DFT results

1. InBPSb (space group P3m1), (11-20) surface, 7.8 Å film: WC ionization potential 4.7 eV
2. (11-20) ordered In0.5Ga0.5Sb surface (space group P3m1), film 8.9 angstroms in thickness: HSE03 ionization potential 5.0 eV
3. (11-20) HCdOCl surface (space group P63mc), film 3.7 angstroms in thickness: GGA-PBEsol ionization potential 7.6 eV
4. cubic diamond (C), (111) surface, 8.2 Å thick hydrogen-passivated film: GGA-PBEsol ionization potential 3.7 eV
5. (110) cubic BAs surface (space group F-43m), film 10.2 angstroms in thickness: PBE+D3(BJ) ionization potential 5.1 eV
6. InSbSe2Te, freestanding sheet: r²SCAN (remark: doubtful) ionization potential 5.5 eV
7. (010) ordered GaP0.4As0.6 surface (space group Cm), film 7.9 angstroms in thickness: HSE06@PBE ionization potential 5.5 eV
8. α-GeTe (space group R3m), (11-20) surface, 16.6 Å film: GGA-PBE ionization potential 4.6 eV